1. monoclinic HfZr2Fe in C2/m, No. 12: DFT-r2SCAN modulus of the Zr atomic spin moment with SO coupling 0.17 Bohr magnetons, modulus of the Fe atomic spin moment with SO coupling 1.62 Bohr magnetons